hydroxylated α-Al2O3(0001), with 15.3 bridging OH per nm², reaction O-AlMeCl* + N2O → O-AlCl(OMe)* + N2 (oxidant's insertion; following O-H* + AlMe2Cl → O-AlMeCl* + CH4; the grafted Al is bonded to one O and two OH of the surface), 1.37 nm² surface cell
functional: RPBE//r2SCAN+rVV10
remark: not checked against measurements
reactant adsorption energy (negative if bound): 0.08 eV
ΔE_rxn (separated reactants → separated products): -3.09 eV
energy of reaction with all products still adsorbed, relative to the isolated reactants: -3.04 eV
ΔE_des (gaseous product): -0.05 eV

Al8SbAs7 (F-43m), Ti on Al's site, an ordered alloy, on the 16e site with 4 As neighbours at a mean 2.48 Å
functional: r2SCAN
Bader charge of the Ti atom in charge state +1: 1.58 e
Bader charge of the Ti atom in charge state 0: 1.48 e
Bader charge of the Ti atom in charge state -1: 1.29 e

Pd adsorbed on free-standing monolayer 1T-ZrSe2
functional: r2SCAN+rVV10
remark: depends on the cell's size; the carrier is lower when delocalised; one charge is never the lowest in HSE06 (negative U); such values missed their lab check
charge-state transition level (+/0) referenced to the VBM: -0.54 eV
charge-state transition level (+/0) under the CBM: 1.38 eV
CTL (+1/0) w.r.t. vacuum: -6.53 eV

the reaction Ru(EtCp)2* → Ru(EtCp)* + (EtCp)* on Ru(10-15) precovered with 5.9 O per nm², 1.69 nm² cell
functional: harmonic transition-state theory on rev-vdW-DF2
remark: this method missed its lab check on clean surfaces' barriers; the layer rearranges into a higher form than its reference, and a lower one may exist; an adsorbate's ring lies on the surface, and has nearly left its metal; an adsorbed state may be short-lived; the search may have missed a lower arrangement of the layer; may be too fast, as any rise to the separated fragments isn't counted
200 °C forward rate constant, log10(k/s⁻¹): 7.7
300 °C forward rate constant, log10(k/s⁻¹): 8.7
400 °C forward rate constant, log10(k/s⁻¹): 9.4

a-In–Ga–Zn–O with cation ratio In:Ga:Zn = 3:2:1, O atom (bonded to 2 Ga and 2 Zn; 3.28 Å from the defect) at interstitial H (charge -1; as H on metal; nearest metals Zn at 1.7 Å, In at 1.8 Å, In at 2.6 Å, In at 3.3 Å and Ga at 3.7 Å)
functional: r2SCAN
remark: such values missed their lab check; a learned potential made the glass; usually not the lowest form at this charge
¹⁷O quadrupole coupling constant (C_Q): 3.72 MHz
quadrupole asymmetry parameter η: 0.44

gas-phase ligand exchange Rh(EtCp)(cod) + AlCl3 → Rh(cod)Cl + Al(EtCp)Cl2, cod: 1,5-cyclooctadiene
functional: PBE0-D3(BJ)//ωB97X-D3(BJ)
remark: not checked against measurements
reaction enthalpy ΔHr (298 K): 117.7 kJ/mol

MoSe2 (N = 5) in the AbA–CaC–BcB–CaC–AbA stacking order, stacking written from the bottom layer up, anion sites capitalized
functional: rev-vdW-DF2
remark: not checked against measurements; sensitive to the choice of valence shells
interlayer gap d between layers 1 and 2 from the bottom, measured between facing atomic planes: 3.155 Å
interlayer gap d between layers 2 and 3 from the bottom, measured between facing atomic planes: 3.156 Å
interlayer gap d between layers 3 and 4 from the bottom, measured between facing atomic planes: 3.156 Å
interlayer gap d between layers 4 and 5 from the bottom, measured between facing atomic planes: 3.155 Å

gaseous Mo(PF3)3, name: tris(trifluorophosphine)molybdenum
functional: binary-encounter-Bethe (BEB) theory on G0W0 levels//ωB97X-D3(BJ)
remark: not checked against measurements
peak total electron-impact ionisation cross-section: 24.3 Å²
electron energy at the peak of the ionisation cross section: 98 eV

substitutional indium on an ruthenium site in a-Ru80P20, averaged over sites
functional: PBEsol on r2SCAN geometries
remark: not checked against measurements; a learned potential made the glass; some hops end in hardly any well; only 2 sites gave a value; sites were chosen for an easy hop of the host's atom
hopping barrier to a neighbouring vacant Ru site: 0.54 eV

Pt(MeCp)Me3 adsorbed on 4H-SiC(0001), with one H on each top Si atom, undissociated, 1.02 molecules/nm²
functional: ωB97M-V//r2SCAN+rVV10
remark: not checked against measurements
adsorption energy E_ads (negative = exothermic): -0.57 eV

initially clean NiAl(110) after adsorption of 8.7 O atoms per nm², removal of one surface atom as NiO(g), surface unit cell of 0.92 nm²
functional: rev-vdW-DF2//r2SCAN+rVV10
remark: not checked against measurements; a rebuilt layer, which a real surface needn't reach; an upper bound
lowest removal energy found among the sites, with any ligands supplied by the surface: 8.72 eV

Zr at the coincidence interface of Rh(111) with Al-terminated α-Al2O3(0001), one solute atom per 0.75 nm², matched at 3:1 surface cells, rotated by 30°, Al2O3 strained by -2.2% and -2.2%
functional: RPBE
remark: the same calculation in r2SCAN missed its lab check; an idealized interface, with no sites tried inside the Al2O3; the cell's two interfaces act on each other across the thin layer; a lower structure may exist; a lower, rearranged form isn't counted
Rice-Wang embrittlement energy per solute atom, signed negative for embrittlers and positive for cohesion enhancers, solute ending up on the Rh fracture surface: -0.02 eV